P3121 Te(10-10) on Pnnm Bi2O2S(021) by r2SCAN+rVV10 => interfacial work of separation 0.29 J m⁻², shortest interatomic distance across the interface 3.04 Å, interfacial dipole energy 0.23 eV
cubic ZnSe(110) on M'-GdTaO4(001) by r2SCAN+rVV10 => interfacial work of separation 0.57 J m⁻², shortest interatomic distance across the interface 1.96 Å, interfacial dipole energy 0.52 eV
orthorhombic Sr2Ta2O7(010) on tetragonal Tb2O2Te(103) by r2SCAN+rVV10 => interfacial work of separation 0.75 J m⁻², shortest interatomic distance across the interface 2.40 Å, interfacial dipole energy -0.79 eV
tetragonal PdHg(101) on orthorhombic Ag2SO4(001) by r2SCAN+rVV10 (remark: this method failed a lab check: work of separation) => interfacial work of separation 1.06 J m⁻²
hexagonal LaGa2(0001) on hexagonal Ti5Si3(0001) by r2SCAN+rVV10 => interfacial work of separation 3.36 J m⁻², shortest interatomic distance across the interface 2.56 Å, contact potential difference (CPD) 1.42 eV
γ′-Cu3Al(001) on rock-salt KH(100) by r2SCAN+rVV10 (remark: this method failed a lab check: work of separation) => interfacial work of separation 0.87 J m⁻²
Pb(111) on ZrO2(100) (polar orthorhombic hafnia structure) by r2SCAN+rVV10 (remark: this method failed a lab check: a work of adhesion's change between two substrates) => interfacial work of separation 0.40 J m⁻², W_adh (upper limit 2 × metal surface energy) 0.40 J m⁻², Young's contact angle 98 degrees
Fd-3m Si(100) on Cmc21 SrBi2Ta2O9(100) by r2SCAN+rVV10 => interfacial work of separation 2.93 J m⁻², shortest interatomic distance across the interface 1.63 Å, interfacial dipole energy -1.42 eV
antifluorite Mg2Si(110) on pyrochlore La2Zr2O7(110) by r2SCAN+rVV10 => interfacial work of separation 0.81 J m⁻², shortest interatomic distance across the interface 1.95 Å, interfacial dipole energy 1.12 eV
P4/mmm NbIr(100) on P4/nmm BiOF(001) by r2SCAN+rVV10 (remark: this method failed a lab check: work of separation) => interfacial work of separation 2.37 J m⁻²
cubic CdSe(110) on tetragonal AlInAs2(100) [zincblende (110)] by r2SCAN+rVV10 => interfacial work of separation 1.43 J m⁻², shortest interatomic distance across the interface 2.44 Å, dipole at the interface -0.13 eV
La(001)/Nb2C(01−11) (anti-CdI2 type) by r2SCAN+rVV10 => interfacial work of separation 2.58 J m⁻², W_adh (upper limit 2 × metal surface energy) 1.68 J m⁻², Young's contact angle 0 degrees, equilibrium interface separation deq 2.49 Å